DFT (r2SCAN) run on Ti segregant at the coincidence interface between Mo(110) and β-Si3N4(0001), lowest-energy site, one solute atom per 1.05 nm², 15:2 surface unit cell match, twist angle 19.5°, Si3N4 strain 3.6% and 1.5% (remark: an idealized interface, with no sites tried inside the Si3N4) finished: Hirshfeld spin moment of the Ti solute = 0.00 Bohr magnetons